DFT results

r2SCAN+rVV10 predicts that the reaction O-Ru(EtCp)* + H2O → O-Ru(OH)* + EtCpH (co-reactant's ligand exchange; following O-H* + Ru(EtCp)(dmpd) → O-Ru(EtCp)* + Hdmpd; the grafted Ru is bonded to one O and one OH of the surface; dmpd = 2,4-dimethylpentadienyl) on α-cristobalite SiO2(101) terminated by 4.9 non-geminal single silanol groups per nm² (surface supercell of 1.63 nm²) has a formed Ru-O bond length in the final state (FS) of 1.92 Å and a formed H-O bond length in the final state (FS) of 0.97 Å.
r²SCAN gives an O atom (bonded to 2 In and 1 Ga; 2.79 Å from the defect) at interstitial H (charge -1; as H on metal; nearest metals In at 1.8 Å, Ga at 3.0 Å, Ga at 3.0 Å, In at 3.0 Å and Zn at 3.1 Å) in low-density amorphous InGaZnO4 (4.75 g/cm³) (remark: not checked against measurements; a learned potential made the glass; usually not the lowest form at this charge; without the cell's charged background, about 0.2 eV higher per unit of positive charge; with the core hole its sign may differ) an initial-state contribution to the O 1s binding energy shift from the average over O atoms in the defect-free film of -0.69 eV and an initial-state O 1s core-level shift (CLS) from the same atom's binding energy in the pristine structure of -0.38 eV.
r2SCAN+rVV10 predicts that a freestanding HfO2 membrane with (010) faces and 6 cation layers, derived from the polar oIII polymorph (Pca2_1) (unpassivated film, in-plane lattice biaxially strained by +3%, c is the polar axis) (remark: not checked against measurements; it may have no barrier to the lower form; only metastable) has an ECN of cation layer 1 from each surface, averaged over the two sides of 5.1, an ECN of cation layer 2 from each surface, averaged over the two sides of 6.8 and an ECN of cation layer 3 from each surface, averaged over the two sides of 6.7.
RPBE//rev-vdW-DF2 predicts that the reaction CCH2CH2CO* + O* → CCHCH2CO* + OH* on the Ru(0001) surface (remark: not checked against measurements) has a reaction energy E_rxn, non-interacting separate adsorbates of 0.86 eV.